* CaMgZn (P-62m): r²SCAN wavelength (dip in reflectance) 610 nm, reflectance (dip in reflectance) 65 %
* LaGa2Al4 (Cmmm): r²SCAN wavelength (dip in reflectance) 410 nm, reflectance (dip in reflectance) 65 %
* YFeSi3 (I4mm): r²SCAN wavelength (dip in reflectance) 390 nm, reflectance (dip in reflectance) 46 %
* Au2InGaSe4 (gold indium gallium selenide) (I-4, No. 82): r2SCAN+rVV10 wavelength (dip in reflectance) 480 nm, reflectance (dip in reflectance) 25 %
* MAX-phase Cr2GaN: r²SCAN wavelength (dip in reflectance) 410 nm, reflectance (dip in reflectance) 43 %
* La-Nb-Ir-Al compound LaNbIr2Al (I-4m2, No. 119): r²SCAN wavelength (dip in reflectance) 570 nm, reflectance (dip in reflectance) 45 %
* K9O2Br3F (P-3m1, No. 164): r2SCAN+rVV10 wavelength (dip in reflectance) 660 nm, reflectance (dip in reflectance) 0.0 %
* SrLa2Si2 (strontium lanthanum silicide) (P4/mbm, No. 127): r²SCAN wavelength (dip in reflectance) 740 nm, reflectance (dip in reflectance) 47 %